Simulation summary

Compound  Symmetry  Method  Result
CrPa<sub>2</sub>O<sub>7</sub>  #166  HSE06  calculated band gap in one spin channel 4.50 eV
Rb<sub>2</sub>SrPaSe<sub>4</sub>  #10  r2SCAN+rVV10  electron density-of-states effective mass 7.7 mₑ; effective density of states in the conduction band at 300 K 5.3e+20 cm⁻³; ΔE to next CB (same spin) 0.08 eV; m*<sub>DOS</sub>,h 24 mₑ; effective density of states in the valence band at 300 K 2.9e+21 cm⁻³; separation of the two highest valence bands in the VBM spin channel 1.45 eV
K<sub>4</sub>NaMg<sub>3</sub>F<sub>12</sub>  #229  r2SCAN  potassium 3p occupation number per atom 6.0; occupied K 3p band center relative to the Fermi level -9.34 eV; fluorine 2p occupation number per atom 5.8; occupied F 2p band center relative to the Fermi level -1.08 eV
BaSrGa2Al2  P4mm  r2SCAN  shear modulus G 26.4 GPa; elastic modulus (E) 62.8 GPa; Poisson's ratio (μ) 0.19; theoretical density 4.37 g/cm³; bulk modulus of elasticity 31.7 GPa; universal anisotropy factor A<sub>U</sub> 0.88
IrHCl4  C2/c, No. 15  r2SCAN+rVV10  formation energy from the elements -0.67 eV per atom
MgHf<sub>2</sub>TiN<sub>4</sub>  #74  r2SCAN  Drude plasma frequency 5.09 eV; Fermi velocity v<sub>F</sub> (rms) 6.30 ×10⁵ m/s; bulk resistivity × electron mean free path 12.6 ×10⁻¹⁶ Ω m²; lowest plasma frequency ω<sub>p</sub> 4.88 eV; maximum plasma energy ħω_p 5.23 eV; ρλ along the most favorable axis 12.0 ×10⁻¹⁶ Ω m²
Nd3Tl5  Cmcm  r2SCAN  Re ε<sub>r</sub> at 633 nm wavelength -1.2; ε<sub>2</sub> at 633 nm 21
Ca<sub>2</sub>IrSi<sub>2</sub>  #12  r2SCAN  interband contribution to ε<sub>2</sub> at 3 eV 12; interband contribution to ε<sub>2</sub> at 5 eV 6.8
C28H32N16  P-1  r2SCAN+rVV10  minimum carbon–hydrogen bond distance d<sub>min</sub> 1.08 Å; shortest N–N distance 1.31 Å; minimum carbon–nitrogen bond distance d<sub>min</sub> 1.33 Å; shortest C–C distance 1.38 Å
VFe5Rh6  P2/m  r2SCAN  vanadium 3d occupation number per atom 3.7; occupied V 3d band center relative to the Fermi level -2.40 eV; iron 3d occupation number per atom 6.4; occupied Fe 3d band center relative to the Fermi level -3.85 eV; rhodium 4d occupation number per atom 8.4; occupied Rh 4d band center relative to the Fermi level -3.16 eV
LaGdO<sub>2</sub>  #166  r2SCAN  K<sub>0</sub> 124 GPa
EuRu4P12  Im-3  r2SCAN  occupied P 3p band center relative to the Fermi level -3.68 eV
GePTe  Pnna  r2SCAN+rVV10 shifted to the HSE06 gap  refractive index in the long-wavelength limit 3.11; optical permittivity ε<sub>opt</sub> 9.64; refractive index at a wavelength of 589 nm 3.75; double refraction at long wavelengths 0.131; optical birefringence at 589 nm 0.348; optical absorption edge at 1 μm⁻¹ (direct transitions only) 1.89 eV
AgV<sub>2</sub>F<sub>12</sub>  #2  HSE06  maximum magnitude of the atomic-sphere moment μ(Ag) 0.65 Bohr magnetons
Ca<sub>3</sub>Ti<sub>5</sub>O<sub>12</sub>  #15  r2SCAN+U  E<sub>hull</sub> 9 meV atom⁻¹; theoretical density 3.67 g/cm³
NaTi<sub>2</sub>Cl<sub>6</sub>  #12  HSE06  calculated direct gap E<sub>g</sub>^dir 1.02 eV